With SevenNet-0 (machine-learned potential), we obtain for ZrBa2GeO6 in #123 (remark: without LO-TO splitting) a top optical phonon of 698 cm-1.
Calculations on Cu4CoNb in #216 with DFT-HSE06 (remark: doubtful: a missing or small moment may come from starting with too little spin, or none; without LO-TO splitting) yield a top optical phonon of 400 cm-1.
With SG4, we obtain for Sr2TeSe2 in #139 (remark: without LO-TO splitting) a top optical phonon of 172 cm-1.
With DFT-PBEsol, we obtain for Sn3Zn5La2 in #115 (remark: without LO-TO splitting) a top optical phonon of 212 cm-1.
With PET-MAD-S 1.6+D3(BJ) (machine-learned potential), we obtain for Ga4Al4Se7S in P3m1 (remark: without LO-TO splitting) a top optical phonon of 446 cm-1.
Calculations on CdAg4Au4 in #139 with MACE-MPA-0 (machine-learned potential) (remark: without LO-TO splitting) yield a top optical phonon of 128 cm-1.
With DFT-PBEsol, we obtain for Pu2O2Te in P-3m1 (remark: without LO-TO splitting) a top optical phonon of 389 cm-1.
Calculations on ZrSnSi6C4Ge4 in Amm2 with PET-OMAD-S (machine-learned potential) (remark: without LO-TO splitting) yield a top optical phonon of 786 cm-1.
With MACE-MPA-0 (machine-learned potential), we obtain for MoNb2Hf in #71 (remark: without LO-TO splitting) a top optical phonon of 200 cm-1.
With PET-MAD-S 1.6+D3(BJ) (machine-learned potential), we obtain for Sn3ZrS4Se4 in P2/m (remark: without LO-TO splitting) a top optical phonon of 326 cm-1.
With PET-OMat-S (machine-learned potential), we obtain for Ta6Ni7 in R-3m (remark: without LO-TO splitting) a top optical phonon of 343 cm-1.
Calculations on CuRu3Ta8 in #123 with MACE-MPA-0 (machine-learned potential) (remark: without LO-TO splitting) yield a top optical phonon of 180 cm-1.
With PET-OMat-S (machine-learned potential), we obtain for Ni2PdCo2 in #12 (remark: without LO-TO splitting) a top optical phonon of 258 cm-1.
With MACE-MPA-0 (machine-learned potential), we obtain for NbTi2CrN4 in #12 (remark: without LO-TO splitting) a top optical phonon of 526 cm-1.
With SevenNet-l3i5 (machine-learned potential), we obtain for SnCdCu2SeS3 in #1 (remark: without LO-TO splitting) a top optical phonon of 297 cm-1.
Calculations on Al6AuNiPt2 in #156 with MACE-MPA-0 (machine-learned potential) (remark: without LO-TO splitting) yield a top optical phonon of 358 cm-1.